In the lab, Fe (Im-3m) shows a Young's modulus of 211.4 GPa (293 K, soft iron). In the lab, Fe (bcc, Im-3m) shows a shear modulus of 83 GPa. When hcp Fe [P63/mmc] is calculated with DFT (PBEsol), the DOS near EF (about ±0.2 eV) is 1.198 states/eV per atom, the average electron speed at the Fermi level is 3.700 10⁵ m/s, the arithmetic mean of the Voigt and Reuss shear moduli is 202.0 GPa, the Young's modulus (Voigt–Reuss–Hill average) is 502.2 GPa, the c11 is 599.6 GPa and the c12 is 197.2 GPa.
When O4TaV [Cmmm, No. 65] is calculated with r2SCAN+rVV10, the DOS near EF (about ±0.2 eV) is 0.333 states/eV per atom, the spin polarization ratio near the Fermi energy is 99.99 % and the largest local magnetic moment (spin contribution) is 1.823 Bohr magnetons.
When MoS3SeTi [P3m1, No. 156] (-1.5% [11-20] uniaxial strain) is calculated with DFT-LDA, the DOS near EF (about ±0.2 eV) is 0.232 states/eV per atom, the strain energy per atom is 1.736 meV atom⁻¹ and the uniaxial normal stress (compression negative) is -1.958 GPa.
We ran r2SCAN meta-GGA on B2 HfRu and found that its DOS near EF (about ±0.2 eV) is 0.182 states/eV per atom, its average electron speed at the Fermi level is 7.856 10⁵ m/s, its arithmetic mean of the Voigt and Reuss shear moduli is 109.5 GPa, its Young's modulus (Voigt–Reuss–Hill average) is 280.2 GPa, its c11 is 415.1 GPa and its c12 is 110.6 GPa.
We ran DFT (PBEsol) on WTiS3Se [P3m1] and found that its DOS near EF (about ±0.2 eV) is 0.275 states/eV per atom.
When O2PbSeTi [P4/mmm, No. 123] (lattice fixed to that of PbTiO2S) is calculated with DFT (PBEsol) (remark: doubtful), the DOS near EF (about ±0.2 eV) is 0.086 states/eV per atom.
When TaWC2 [P4/mmm] (+1.5% biaxial strain in the (001) plane, other dimensions held) is calculated with DFT (PBE), the DOS near EF (about ±0.2 eV) is 0.412 states/eV per atom and the average electron speed at the Fermi level is 8.127 10⁵ m/s.
We ran r2SCAN meta-GGA on CaO2TeTi [P3m1, No. 156] (under +4.5% shear between [0001] and [1-100]) and found that its DOS near EF (about ±0.2 eV) is 0.140 states/eV per atom, its strain energy per atom is 4.914 meV atom⁻¹ and its τ_shear is 2.016 GPa.
We ran revPBE on InLi2Sb [P4/mmm, No. 123] ((001)-plane biaxial strain: +2.4%) and found that its DOS near EF (about ±0.2 eV) is 0.306 states/eV per atom.
We ran WC on NbP [Pnma, No. 62] and found that its DOS near EF (about ±0.2 eV) is 0.386 states/eV per atom.
We ran WC on MoN2W [P-3m1, No. 164] ((0001)-plane biaxial strain: +3%) and found that its DOS near EF (about ±0.2 eV) is 0.459 states/eV per atom and its average electron speed at the Fermi level is 6.834 10⁵ m/s.
When C2NbTa [P3m1, No. 156] (lattice fixed to that of TaNbN2) is calculated with DFT-LDA, the DOS near EF (about ±0.2 eV) is 0.643 states/eV per atom and the average electron speed at the Fermi level is 4.253 10⁵ m/s.
When Sn2GeC [Pmm2] is calculated with DFT (PBEsol), the DOS near EF (about ±0.2 eV) is 0.301 states/eV per atom and the average electron speed at the Fermi level is 7.353 10⁵ m/s.
When Mo2W [P-3m1, No. 164] is calculated with DFT (PBE), the DOS near EF (about ±0.2 eV) is 0.557 states/eV per atom.
When RhRu [P2/m, No. 10] is calculated with TPSS, the DOS near EF (about ±0.2 eV) is 1.114 states/eV per atom.
When NbO4W [Cmmm, No. 65] ((001)-plane biaxial strain: +3.6%) is calculated with PBEsol+SOC, the DOS near EF (about ±0.2 eV) is 0.489 states/eV per atom.